Computed values

A free-standing 0.81 nm diameter [10-10] nanowire of MoP [P-6m2] (20 atoms per repeat, as Mo10P10, in a competing spin state with moments of up to 0.22 μB that sum to 0.07 μB) was studied in DFT (r2SCAN) (remark: partly reconstructed from the ideal cut), where its relative energy per 20-atom cell (above its nonmagnetic state) equals 0.001 eV.